Simulation summary

HSE06 predicts that the Ag_Zn-V_Zn complex in zincite (zinc oxide) (charge 0, spin 1/2, about Cs symmetry, nucleus: Zn with 4 O at 1.96 to 1.98 Å, 4.39 Å from the atom with the most spin, mean of 2 alike) (remark: the isotropic part lacks core polarization) has an a_iso(⁶⁷Zn) of -1.45 MHz and a ⁶⁷Zn anisotropic hyperfine constant b (A∥ = a + 2b) of 0.18 MHz.
HSE06 gives the Li_Zn-Zn_Ga complex in IGZO [P2/m] (Ga and Zn ordered in rows, charge +1, spin 3/2, about C1 symmetry, nucleus: Zn with 5 O at 1.94 to 2.20 Å, part of the defect, 5.18 Å from the atom with the most spin) (remark: the isotropic part lacks core polarization) an a_iso(⁶⁷Zn) of -8.66 MHz and a ⁶⁷Zn anisotropic hyperfine constant b (A∥ = a + 2b) of 0.25 MHz.